DFT results

Al1 Ga5 Mg6 (space group Immm, No. 71); HSE; calculated band gap 0.00 eV
Ir7 Nb1 (space group Fm3̄m, No. 225), Ni_{Ir} (next to 12 Ir), 1 in 28; HISS; density of states within about 0.4 eV of the Fermi level 0.482 states/eV per atom
Ge3 La2 Pt1 (space group Pmm2, No. 25), K_{La} (next to 8 Ge and 4 Pt), 1 in 8; r²SCAN; lattice constant a 4.366 Å; lattice constant b 4.407 Å; lattice constant c 7.333 Å; mean distance from the doped site to its 12 nearest neighbours 3.357 Å; change in volume per atom 0.918 %
Au6 Cu1 In2 (space group P4₂/mnm, No. 136); BEEF-vdW (remark: doubtful: it includes the strain energy of another functional's geometry); formation energy -0.05 eV/atom
Ca3 Pt1 Zn8 (space group R3̄m, No. 166), Cu_{Zn} (6-fold site), 1 in 32; vdW-DF-cx; density of states within about 0.4 eV of the Fermi level 0.423 states/eV per atom
Al4 Ga4 Se5 Te3 (space group P3m1, No. 156), P_{Te} (site 1 of 3), 1 in 9; r²SCAN+D3(BJ) (remark: doubtful: the moment doesn't fit the electron count, so bands are partly filled on this k-mesh); net spin moment of the cell 0.778 μB; largest spin moment on one atom 0.167 μB
Al2 Cu1 Ti1(112̄0) (space group R3̄m, No. 166), 4.2 Å film; HSE; work function 3.99 eV
Co2 Fe3 Ni5 Pt2 (space group Pmm2, No. 25), V_{Ni}⁰ (site 2 of 5), 48-atom cell; r²SCAN; density of states within about 0.4 eV of the Fermi level 0.608 states/eV per atom; spin polarisation near the Fermi level -52.58 %; net spin moment of the cell 67.79 μB; largest spin moment on one atom 3.307 μB
Cu2 Ir1 Mg4(0001) (space group R3̄m, No. 166), 21.1 Å film; r²SCAN+SOC; density of states within about 0.2 eV of the Fermi level 0.484 states/eV per atom
Mn2 Nb3 Ru6 Ta1 (space group I4mm, No. 107); r²SCAN; calculated band gap 0.00 eV
Mo1 Pd1 Ta2(110) (space group P4/mmm, No. 123), 11.4 Å film; r²SCAN; surface energy 2.34 J/m2
Cr1 Cu2 S4 (space group I4̄2m, No. 121); rVV10; calculated band gap 0.25 eV
Cu1 Ir1 Mg4 (space group I422, No. 97), Ag_{Mg}, 1 in 32; BLYP; density of states within about 0.4 eV of the Fermi level 0.276 states/eV per atom
Co2 Ga4 Mn1 (space group P4/mmm, No. 123), V_{Co}⁰ (12-fold site), 28-atom cell; r²SCAN (remark: doubtful: the cells may be in different spin or electronic states, so their differences needn't come from the stated change); spin polarisation near the Fermi level 0.46 %; net spin moment of the cell 0.476 μB
Mg7CdSi4 (space group P-43m); r²SCAN; density 2.585 g/cm³; mean distance to the nearest neighbour 2.733 Å; lattice constant a 6.331 Å; mean distance from Mg to its 4 nearest neighbours 2.738 Å; mean distance from Cd to its 4 nearest neighbours 2.767 Å
C4 Hf1 Ta2 W1 (space group P2/m, No. 10); MACE-MPA-0 (machine-learned potential); volume 11.2 Å³/atom
cubic pyrochlore calcium pyroniobate, Te_{Ca}, 1 in 8; GGA-PBEsol; net spin moment of the cell 2 μB
Ga1 Nb4 Sb2(101) (space group I4/mcm, No. 140), 8.9 Å film; r²SCAN; mean distance to the nearest neighbour 2.673 Å; distance between the film's outermost nuclei 7.878 Å; shortest distance between two atoms 2.532 Å
Ga2AlPAs2 (space group P3m1); HSE; calculated widest gap near the Fermi level 1.959 eV; calculated gap between filled and empty levels 1.959 eV
Al2 As1 Cu1 Se2(100) (space group I4̄m2, No. 119), 7.9 Å film; r²SCAN; electron affinity 4.25 eV
Al3 Fe2 Ir1(110) (space group P4/mmm, No. 123), 4.1 Å film; mBEEF; magnetic moment 0.78 μB/atom
In2MnZr2S6 (space group C2/m); HSEsol (remark: not the ground state); calculated widest gap near the Fermi level 0.915 eV; calculated gap between filled and empty levels 0.915 eV; largest spin moment on one atom 4.520 μB
Y2Sc2CdIn11 (space group Cm), far pair; GGA-PBEsol; density of states within about 0.4 eV of the Fermi level 0.420 states/eV per atom
C2 Fe1 Sc2(001) (space group C2/m, No. 12), 10.8 Å film; SevenNet-l3i5 (machine-learned potential); surface energy 1.81 J/m2